First-principles data

Bi2PS [No. 166] by PBEsol -> formation energy -0.07 eV per atom
Sc2NiB4 [No. 72], same cell size and shape as Sc2NiC4 by r2SCAN -> density of states within about 0.4 eV of the Fermi level 0.423 states/eV per atom
ScBiS3 [R3c] by r2SCAN -> theoretical band gap 1.91 eV
Ge2H4O2SSe [Pc], at 2 GPa by GAM -> hole mass (harmonic mean over directions) 1.085 m_e
BaGe2Te3 [No. 164], same cell size and shape as BaSn2Te3 by B1WC -> theoretical band gap 1.53 eV
B19 MoRh [No. 51], uniaxially strained by +2.4% along [100] by PBEsol -> theoretical band gap 0.00 eV; vs experiment: unstrained MoRh (phase not stated): band gap 0 eV (a metal, no gap)
ZrGeO4 [No. 125], +2% (001) biaxial strain by rev-vdW-DF2 -> energy relative to the unstrained cell 10.09 meV/atom, mean in-plane stress, positive in tension 7.936 GPa
NiAs-type BeSe, under 6 GPa pressure by HSE06 -> electron effective mass 0.38 electron masses
W6Ni7 [R-3m] by MEAM (force field) -> volume 12.4 Å³ per atom
Ta3Pd2PtIn3 [P-62m] by MACE-MPA-0 (machine-learned potential) (remark: without LO-TO splitting) -> highest zone-center phonon 187 cm⁻¹
TaRh2Co [No. 40] by HSE12 -> density of states within about 0.2 eV of the Fermi level 0.421 states/eV per atom
In2B2PAs3 [No. 8], +0.75% (010) biaxial strain by r2SCAN -> volume 19.9 Å³ per atom